| Formula | Space group | Theory | Remark | Heat of formation [eV atom⁻¹] |
|---|---|---|---|---|
| Al2Ga5NAs6 | Cm | SCAN | doubtful: it includes the strain energy of another functional's geometry | -0.35 |